* oxygen-vacancy–sulfur complex near the interface of an amorphous HfO2 film on amorphous SiO2, 0.3 Å into the amorphous HfO2 from interface 1: HSE06 hybrid DFT (remark: one site in one model; a lower structure may be missing; not checked against measurements) binding energy (positive if bound) relative to a free S atom (Fermi level at mid-gap of amorphous HfO2) 3.95 eV
* a Si dangling bond (backed by two Si and one O) with added S near the interface of HfO2/SiO2 on Si(001), 0.5 Å into the Si from interface 4, the lower (001) face of Si against SiO2: HSE06 hybrid DFT (remark: one site in one model; the site was built around H, so may be tight; a lower structure may be missing; the passivant also bonds to other atoms; its rebonding leaves an atom further out short of a bond; not checked against measurements) binding energy (positive if bound) relative to a free S atom (charge +1 before and after) 3.87 eV, binding energy (positive if bound) relative to a free S atom (charge 0 before and after) 3.84 eV, binding energy (positive if bound) relative to a free S atom (Fermi level at the VBM of Si) 3.87 eV
* Si dangling bond (backed by three Si) with added S near the interface of SiO2 on Si0.75Ge0.25(001) strained to Si, 0.8 Å into the Si0.75Ge0.25 from interface 2: HSE06 hybrid DFT (remark: one site in one model; the site was built around H, so may be tight; a lower structure may be missing; the passivant also bonds to other atoms; the defect moves or rebonds away from this site; a nearby site is lower; not checked against measurements) binding energy (positive if bound) relative to a free S atom (charge 0 before and after) 3.78 eV, binding energy (positive if bound) relative to a free S atom (Fermi level at mid-gap of Si0.75Ge0.25) 3.78 eV, binding energy (positive if bound) relative to a free S atom (Fermi level at the CBM of Si0.75Ge0.25) 3.55 eV
* an As dangling bond (backed by one Al, one Ga and one In) with added S near the interface of Al2O3 on As-terminated In0.5Ga0.5As(001), 0.8 Å into the In0.5Ga0.5As from interface 2, the lower As-terminated (001) face of In0.5Ga0.5As against Al2O3: r2SCAN meta-GGA (remark: one site in one model; the defect moves or rebonds away from this site; the site was built around H, so may be tight; a lower structure may be missing; the passivant also bonds to other atoms; a nearby site is lower; a lower state of another sort isn't counted; not checked against measurements) binding energy (positive if bound) relative to a free S atom (Fermi level at mid-gap of In0.5Ga0.5As) 3.56 eV
* near-interface V_O–S defect in the a-Al2O3/β-Ga2O3(-201) stack, 1.1 Å into the β-Ga2O3 from interface 1: HSE06 hybrid DFT (remark: one site in one model; not checked against measurements) binding energy (positive if bound) relative to a free S atom (charge +2 before and after) 1.38 eV, binding energy (positive if bound) relative to a free S atom (charge +1 before and after) 2.22 eV, binding energy (positive if bound) relative to a free S atom (charge 0 before and after) 2.54 eV, binding energy (positive if bound) relative to a free S atom (Fermi level at the VBM of β-Ga2O3) 1.38 eV, binding energy (positive if bound) relative to a free S atom (Fermi level at mid-gap of β-Ga2O3) 1.98 eV, binding energy (positive if bound) relative to a free S atom (Fermi level at the CBM of β-Ga2O3) 2.54 eV
* a Si dangling bond (backed by two N and one O) with added S near the interface of SiO2 on Si3N4, 0.7 Å into the amorphous Si3N4 from interface 2: HISS (remark: one site in one model; its depth differs with its charge; the site was built around H, so may be tight; a lower structure may be missing; the passivant also bonds to other atoms; a nearby site is lower; a lower state of another sort isn't counted; not checked against measurements) binding energy (positive if bound) relative to a free S atom (charge +1 before and after) 0.98 eV, binding energy (positive if bound) relative to a free S atom (Fermi level at the VBM of amorphous Si3N4) 0.98 eV